First-principles data

With r²SCAN, we obtain for La2MgSi2 in P4/mbm a ρ_calc of 4.66 g/cm^3, an energy above the convex hull of competing phases of -53 meV atom⁻¹, a cohesive energy of 4.51 eV per atom and a DOS(E_F) of 0.37 per eV per atom. Calculations on KBaPbF5 in P3m1, #156 with r2SCAN+U yield a ρ_calc of 4.88 g/cm^3.